1. In5AlP2As4 in Pm, #6, point defect Te_As (site 2 of 4), 1 in 8: MACE-MPA-0 (machine-learned potential) substitution energy E_sub 0.24 eV
2. KBBF (KBe2BO3F2) in R32, #155, point defect Si_B, 1 in 4: SevenNet-0 (machine-learned potential) substitution energy E_sub 1.85 eV
3. Sr2HfSnO6 in I4/m, #87, point defect Al_Sn, 1 in 4: r²SCAN (remark: doubtful: it includes the strain energy of another functional's geometry) substitution energy E_sub -1.19 eV
4. GeSi2N4 in P2_1/m, #11, point defect Se_N (site 3 of 4), 1 in 16: DFT-LDA (remark: doubtful: it includes the strain energy of another functional's geometry) substitution energy E_sub 4.91 eV
5. ordered W0.5Mo0.5Te1.25S0.25Se0.5 in Cm, #8, point defect P_Te (site 4 of 5), 1 in 10: SevenNet-l3i5 (machine-learned potential) (remark: doubtful: it includes the strain energy of another functional's geometry) substitution energy E_sub -0.30 eV
6. beta-BiI, point defect As_Bi (3-fold site), 1 in 12: rev-vdW-DF2 substitution energy E_sub 0.12 eV
7. O3-type NaCrS2 in R-3m, P substituting for S, 1 in 14: PET-OMat-S (machine-learned potential) substitution energy E_sub 1.85 eV
8. In2GaAlSb4 in P1, Hg substituting for Ga, 1 in 4: r²SCAN (remark: doubtful) substitution energy E_sub 0.95 eV
9. NaSrAs in P-62m, #189, point defect Te_As (next to 6 Na and 3 Sr), 1 in 9: PET-OMat-S (machine-learned potential) substitution energy E_sub -0.47 eV
10. BaTaO3 in Pm-3m, #221, point defect Sr_Ba, 1 in 8: PET-OMAD-S (machine-learned potential) substitution energy E_sub 0.05 eV
11. SrPd3O4 in Pm-3n, #223, point defect N_O, 1 in 16: GGA-PBEsol substitution energy E_sub 2.87 eV
12. Ac3In in P6_3/mmc, #194, point defect Hf_Ac, 1 in 18: GGA-PBEsol substitution energy E_sub 1.28 eV
13. kesterite Cu2NiSnSe4, point defect Ga_Sn, 1 in 4: PET-OMat-S (machine-learned potential) substitution energy E_sub -0.44 eV
14. ordered In0.5Al0.5Sb in I-42d, #122, point defect Si_Sb, 1 in 16: GGA-PBEsol (remark: doubtful) substitution energy E_sub 0.97 eV
15. BaAgBi in P6_3/mmc, #194, point defect K_Ba, 1 in 8: GGA-PBE (remark: doubtful: it includes the strain energy of another functional's geometry) substitution energy E_sub 1.43 eV
16. Ni2Al5 in P6_3/mmc, #194, point defect Pt_Ni (9-fold site), 1 in 8: optB88-vdW (remark: doubtful: it includes the strain energy of another functional's geometry) substitution energy E_sub -0.66 eV